Simulation summary

At the DFT-PBE level, orthorhombic CuPt₅Mn₆ (Pmmm) (-0.8% (010) biaxial strain) shows a density of states within about 0.4 eV of the Fermi energy of 0.583 states/eV per atom, a spin polarisation in the vicinity of the Fermi level of -20.80 %, a maximum atom-resolved spin moment of 3.808 μB and an E_strained − E_unstrained of 0.598 meV atom⁻¹. At the DFT-PBEsol level, NbSiC2 (P3m1) shows a density of states within about 0.4 eV of the Fermi energy of 0.246 states/eV per atom. According to LAK, tetragonal VTi₃O₈ (P4̄m2) (pressure: 5 GPa) has a density of states within about 0.4 eV of the Fermi energy of 0.219 states/eV per atom, a spin polarisation in the vicinity of the Fermi level of 99.19 % and a maximum atom-resolved spin moment of 1.039 μB. At the DFT-PBEsol level, Cu2SSe (P3m1) (-2.25% biaxial strain in the (0001) plane, other dimensions held) shows a density of states within about 0.4 eV of the Fermi energy of 0.316 states/eV per atom, an E_strained − E_unstrained of 11.90 meV atom⁻¹ and a mean biaxial stress (tension positive) of -4.749 GPa. According to DFT-PBE, orthorhombic Ni₂Co₃Si₁₀ (Immm) (ε = +2.4% along [100], all other strain components zero) has a density of states within about 0.4 eV of the Fermi energy of 0.236 states/eV per atom, an E_strained − E_unstrained of 6.464 meV atom⁻¹ and a uniaxial stress (+ tensile, − compressive) of 6.501 GPa. At the DFT-PBE level, Co4Ni4Si3Ge (Pm) (+2% uniaxial strain along [010]) shows a density of states within about 0.4 eV of the Fermi energy of 0.780 states/eV per atom, an E_strained − E_unstrained of 3.088 meV atom⁻¹ and a uniaxial stress (+ tensile, − compressive) of 4.427 GPa. According to optB88-vdW, trigonal Al₅Cu₂Ag₅ (P3m1) ([11̄00], [112̄0] shear strain component = +3%) (remark: doubtful) has a density of states within about 0.4 eV of the Fermi energy of 0.337 states/eV per atom and an E_strained − E_unstrained of 0.099 meV atom⁻¹. According to r2SCAN+rVV10, PbC11 (P-6m2) has a density of states within about 0.4 eV of the Fermi energy of 0.094 states/eV per atom. At the PBE+rVV10L level, hexagonal TiTaN₂ (P6̄) shows a density of states within about 0.4 eV of the Fermi energy of 0.359 states/eV per atom. According to DFT-r2SCAN, monoclinic Si₁₁C (Cm) ([010], [001] shear strain component = +4.5%) has a density of states within about 0.4 eV of the Fermi energy of 0.061 states/eV per atom, an E_strained − E_unstrained of 7.586 meV atom⁻¹ and a shear stress of 2.957 GPa. At the DFT-PBEsol level, Al6N5P (P3m1) (-1% biaxial strain in the (0001) plane) shows a density of states within about 0.4 eV of the Fermi energy of 0.098 states/eV per atom, an E_strained − E_unstrained of 2.589 meV atom⁻¹ and a mean biaxial stress (tension positive) of -3.277 GPa. According to DFT (LDA), trigonal Sc₂Ge₂Te₅ (P3m1) (P3m1 atomic arrangement with 14% mixed pairs) has a density of states within about 0.4 eV of the Fermi energy of 0.230 states/eV per atom. According to DFT-PBEsol, trigonal Sn₄Cd₃MgO₈ (P3m1) (with the lattice vectors of MgCd₃Zn₄O₈) (remark: doubtful) has a density of states within about 0.4 eV of the Fermi energy of 0.092 states/eV per atom. According to DFT-PBEsol, 4H-barium ruthenate (P6₃/mmc) (+3% (0001) biaxial strain) (remark: doubtful) has a density of states within about 0.4 eV of the Fermi energy of 0.620 states/eV per atom and an E_strained − E_unstrained of 17.45 meV atom⁻¹. At the DFT-PBEsol level, cubic MnS₂ (manganese disulfide) (Pa3̄) (remark: doubtful: the average over energy may be far from the value at the Fermi level itself, and can even change the other way) shows a density of states within about 0.4 eV of the Fermi energy of 0.636 states/eV per atom. At the DFT-PBE level, Sr3CrN3 (P63/m) (at 2.5 GPa) shows a density of states within about 0.4 eV of the Fermi energy of 0.286 states/eV per atom. At the AM05 level, monoclinic WZr₄HfN₆ (Pm) shows a density of states within about 0.4 eV of the Fermi energy of 0.332 states/eV per atom. According to DFT-PBE, trigonal Al₆Zr₃Hf₃C₁₀ (P3m1) (+4.5% biaxial (112̄0) strain at constant perpendicular cell length) has a density of states within about 0.4 eV of the Fermi energy of 0.100 states/eV per atom, an E_strained − E_unstrained of 65.55 meV atom⁻¹ and a mean biaxial stress (tension positive) of 17.38 GPa. At the PBEsol+D3(BJ) level, hexagonal Au₁₀SrBa (P6/mmm) (+0.8% [0001] uniaxial strain) shows a density of states within about 0.4 eV of the Fermi energy of 0.362 states/eV per atom. At the DFT-PBEsol level, CoNi7SiGe7 (Cm) (+1.5% biaxial strain in the (100) plane) (remark: doubtful: the average over energy may be far from the value at the Fermi level itself, and can even change the other way) shows a density of states within about 0.4 eV of the Fermi energy of 0.340 states/eV per atom. According to DFT-PBEsol, monoclinic VSi₅C₅Sn (Cm) has a density of states within about 0.4 eV of the Fermi energy of 0.176 states/eV per atom, a spin polarisation in the vicinity of the Fermi level of -13.87 % and a maximum atom-resolved spin moment of 0.378 μB. According to DFT-PBE, monoclinic TiWTa₂O₈ (Pm) (with the lattice vectors of V₂WTiO₈) has a density of states within about 0.4 eV of the Fermi energy of 0.471 states/eV per atom. According to SCAN, orthorhombic SbB₇N₈ (Amm2) (remark: doubtful) has a density of states within about 0.4 eV of the Fermi energy of 0.163 states/eV per atom. According to DFT-PBE, tetragonal IrCo₂ (I4/mmm) has a density of states within about 0.4 eV of the Fermi energy of 1.318 states/eV per atom and a maximum atom-resolved spin moment of 1.511 μB. At the DFT-PBEsol level, tetragonal CoGe₃ (P4₂/mnm) shows a density of states within about 0.4 eV of the Fermi energy of 0.526 states/eV per atom. According to DFT-r2SCAN, Zr4Al3C6 (P63/mmc) (-1% uniaxial strain along [11-20]) has a density of states within about 0.4 eV of the Fermi energy of 0.086 states/eV per atom, an E_strained − E_unstrained of 1.564 meV atom⁻¹ and a uniaxial stress (+ tensile, − compressive) of -4.048 GPa. At the DFT-r2SCAN level, W4Mo2Ir3Ag3 (Pm) (-3% biaxial strain in the (001) plane) shows a density of states within about 0.4 eV of the Fermi energy of 0.584 states/eV per atom, an E_strained − E_unstrained of 45.40 meV atom⁻¹ and a mean biaxial stress (tension positive) of -15.30 GPa. According to DFT-PBE, rhombohedral IrCoRu₂Si₈ (R3̄m) has a density of states within about 0.4 eV of the Fermi energy of 0.439 states/eV per atom. At the rev-vdW-DF2 level, trigonal Sn₄S₆SeTe (P3m1) shows a density of states within about 0.4 eV of the Fermi energy of 0.380 states/eV per atom. At the DFT-PBEsol level, Si2CGe (Cm) shows a density of states within about 0.4 eV of the Fermi energy of 0.188 states/eV per atom. At the DFT-PBEsol level, B2 MnZn (Pm-3m) shows a density of states within about 0.4 eV of the Fermi energy of 0.618 states/eV per atom and a maximum atom-resolved spin moment of 3.350 μB. Experiment gives Mn0.50Zn0.50 (alloy, β1, CsCl type, Pm-3m) an ordered moment of 3.4 μB (for Mn, canted, total Mn moment, neutron diffraction). At the DFT-PBE level, orthorhombic Pd₂Ge (Pnma) shows a density of states within about 0.4 eV of the Fermi energy of 0.228 states/eV per atom.